{"formula": "Pt7Cu", "sg": "Fm-3m", "case": "substitutional Mg impurity at the Cu site (Mg(Cu)), substitution level 1/4", "xc": "r²SCAN", "remark": "doubtful", "substitutional energy [eV]": -2.24}
{"formula": "Zr2TiN2", "sg": "C2/m", "case": "neutral vacancy on the N sublattice (V(N)) (next to 2 Ti and 4 Zr), 30-atom supercell, elemental reference states", "xc": "r²SCAN", "formation enthalpy [eV]": 4.30}